Calculated properties

Formula  System  Theory  Remark  Reaction energy ΔE for taking up the ligand [eV]
amorphous form of ZrF4  reaction Zr(C2H5)3* + F* + Zn(C2H5)2(g) → Zr(C2H5)4* + ZnF(C2H5)(g) at a top Zr atom (originally bonded to 6 F), A = 1.39 nm² per surface cell  r2SCAN+rVV10  not checked against measurements; one site of one small amorphous model  1.76
fluorinated α-Al2O3(0001), with 10.2 F per nm²  reaction Al* + F* + H(Me2amd)(g) → Al(Me2amd)* + HF(g) (Me2amd = N,N'-dimethylacetamidinate) at a top Al atom (originally bonded to 3 F and 3 O), in a rebuilt form of the surface, 1.37 nm² cell  ωB97M-V//r2SCAN+rVV10  not checked against measurements; the surface has many rebuilt forms, and lower ones may exist  -1.61
bare CuO(111) surface  reaction Cu* + Hacnac(g) → Cu(acnac)* + H* (on O) (acnac = 4-iminopent-2-en-2-olate) at a top Cu atom (originally bonded to 3 O), A = 1.39 nm² per surface cell  rev-vdW-DF2//r2SCAN+rVV10  not checked against measurements; its electronic state is in doubt; r2SCAN+rVV10 distorts this crystal's cell  -1.33
fluorinated m-ZrO2(-111) with 18.0 F/nm²  reaction Zr(Me2amd)2* + F* + H(Me2amd)(g) → Zr(Me2amd)3* + HF(g) (Me2amd = N,N'-dimethylacetamidinate) at a top Zr atom (originally bonded to 6 F; already out on the surface, 6.4 Å from its lattice site), reconstructed surface, 1.33 nm² cell  HSE06-D3(BJ)//r2SCAN+rVV10  not checked against measurements; includes a rearrangement of the surface; the surface has many rebuilt forms, and lower ones may exist; the surface is metastable, as it has a lower form  0.49
chlorinated monoclinic HfO2(-111) surface at a Cl coverage of 9.2 nm⁻²  reaction Hf(OiPr)2* + Cl* + iPrOH(g) → Hf(OiPr)3* + HCl(g) at a top Hf atom (originally bonded to 4 O and 3 Cl), A = 1.31 nm² per surface cell  rev-vdW-DF2//r2SCAN+rVV10  not checked against measurements; includes the strain of a crowded layer; may include a rearrangement of the surface  -0.02
HfF4(100)  reaction Hf(OH)* + F* + H2O(g) → Hf(OH)2* + HF(g) at a top Hf atom (originally bonded to 6 F), 1.52 nm² cell  ωB97M-V//r2SCAN+rVV10  not checked against measurements  0.24
fluorine-terminated bixbyite-type Y2O3(111) with a F surface density of 3.1 nm⁻²  reaction Y* + F* + H2(g) → YH* + HF(g) at a top Y atom (originally bonded to 3 O and 3 F), A = 1.94 nm² per surface cell  r2SCAN+rVV10  not checked against measurements  2.48
GaN(0001), with three Cl for every four top Ga atoms  reaction Ga(NMe2)* + Cl* + HNMe2(g) → Ga(NMe2)2* + HCl(g) at a top Ga atom (originally bonded to 3 N and 2 Cl), 1.05 nm² cell  r2SCAN+rVV10  not checked against measurements; a state may be metastable; the polar slab has an unscreened field  2.16